Calculated properties

compound; symmetry; functional; result
Sr2Rh6P5; I4/mmm; r²SCAN; "shortest Rh–P distance 2.32 Å; shortest Sr–P distance 3.23 Å"
BaNi4Sb2; R-3m; r²SCAN; "5p orbital population per Sb atom (occupied states) 4.0; centre of gravity of the occupied Sb 5p states with respect to the Fermi energy -3.78 eV"
orthorhombic MnPd8Bi2; Immm, orthorhombic; r²SCAN; resistivity × MFP, worst axis 30.7 ×10⁻¹⁶ Ω m²
monoclinic C8H2Cu2N12O; C2/c, monoclinic; r²SCAN+rVV10; "shortest O–H distance 0.97 Å; shortest C–N distance 1.16 Å; shortest Cu–N distance 1.94 Å"
triclinic Gd(SeO3)F; P-1, triclinic; r²SCAN; "hole effective mass at 10° from the a* axis 1.2 m_0; hole effective mass m_h* at 24° from [010] 2.7 m_0; hole effective mass at 20 degrees from the crystallographic c direction 12 m_0"
monoclinic PdAu2Sb4; C2/m, monoclinic; r²SCAN; ΔH_f -0.1 eV atom⁻¹
monoclinic Pd2Pt2Sn; C2/m, monoclinic; r²SCAN; "free-carrier plasma energy without interband screening 5.56 eV; smallest eigenvalue of the unscreened plasma frequency tensor 5.32 eV; lowest plasmon excitation energy 21.32 eV; −ε′/ε″ (633 nm) 0.38; solar absorptance α_s (opaque) 35 %; daylight transmission at 10 nm thickness 25 %"
trigonal LaYO2(CN2); P3m1, trigonal; r²SCAN; calculated bandgap energy 4.3 eV